Simulation summary

Formula & Functional & Remark & log10 of an upper bound on the rate constant in s⁻¹ at 300 °C, in 100 Pa of N$_2$ \\
\hline
gas-phase reaction SiH3N(C(CH3)(NCH3))(CH3) → SiH3NC(CH3)(NCH3) + CH3 & a collision-limit estimate on r2SCAN-D4//PBE0-D3(BJ) with Lindemann falloff & not checked against measurements; a species has a lower, rearranged form & -8.6 \\
gas-phase reaction TiF4 → TiF3 + F & a collision-limit estimate on PBE0-D3(BJ) with Lindemann falloff & not checked against measurements & -32.3 \\
gas-phase reaction SiH2Cl2 → SiHCl2 + H & a collision-limit estimate on ωB97M-V//PBE0-D3(BJ) with Lindemann falloff & not checked against measurements & -20.2 \\
the gas-phase reaction CHCOH → CHCO + H & a collision-limit estimate on PBE0-D3(BJ) with Lindemann falloff & not checked against measurements & -12.0 \\